DFT results

PBEsol run on barium hexafluoroiridate(IV) (R3̄m), La-for-Ba substitution, site fraction 1/8 finished: density of states within about 0.4 eV of the Fermi energy = 0.664 states/eV per atom, spin polarization P close to the Fermi level = -51.89 %, total spin moment ms of the cell = 7 μ_B, largest single-site spin moment (m_max) = 0.506 μ_B
rev-vdW-DF2 run on HfZrTaSe₆ (P3m1), Bi-for-Ta substitution, site fraction 1/4 finished: density of states within about 0.4 eV of the Fermi energy = 0.218 states/eV per atom
r2SCAN run on Sr₃MgAg₈ (Cm) finished: density of states within about 0.4 eV of the Fermi energy = 0.477 states/eV per atom
PBEsol run on RuNi₃Si₄ (R3) finished: density of states within about 0.4 eV of the Fermi energy = 0.305 states/eV per atom